DFT results

PET-OMat-S (machine-learned potential) predicts that PbCd3Zn2Se6 (space group Cm) has a K0 of 36 GPa.

DFT-PBEsol predicts that CrV4 (space group I4/m) has a K0 of 211 GPa.

DFT-PBEsol predicts that Ir3Ru3W2 (space group Amm2) has a K0 of 368 GPa.

DFT-PBEsol gives SSc2Se3Y2 (space group Pm) a K0 of 91 GPa.

DFT-PBEsol gives Al2Cu2IrNiTi2 (space group P-4m2) a K0 of 179 GPa.

DFT-HSE06 gives CsH2K (space group R3m) a K0 of 12 GPa.

PET-OMat-S+D3(BJ) (machine-learned potential) predicts that C8Si7Sn (space group R3m) has a K0 of 201 GPa.

DFT-PBEsol predicts that GeWZr (space group P-62m) has a K0 of 192 GPa.